First-principles data

Compound, Case, Theory, Remark, Result
amorphous oxide of In and Zn in the atomic ratio 1:3, "O atom (bonded to 1 In and 3 Zn; 3.14 Å from the defect) at an O vacancy holding two H (charge +2; as one H on metal and a hydroxyl; the missing O was bonded to 4 Zn; nearest metals Zn at 1.9 Å, Zn at 1.9 Å, Zn at 2.1 Å, Zn at 3.2 Å and Zn at 3.4 Å)", r2SCAN meta-GGA, such values missed their lab check; a learned potential made the glass, ¹⁷O quadrupole coupling C_Q (eQV_zz/h) -2.94 MHz; quadrupolar asymmetry parameter η_Q 0.67
monoclinic (P21/c) ZrO2 with Ga on 6.25% of the cation sites and compensating vacancies on 1.56% of the O sites, "clamped to the polar phase's (111) plane at +3% biaxial strain, in its own lowest orientation, one quasi-random Zr30Ga2O63 cell", HSE06 on r2SCAN+rVV10 geometries, not checked against measurements; the polar phase is strongly distorted, relative energy with respect to the ferroelectric Pca2_1 film -18.5 meV per formula unit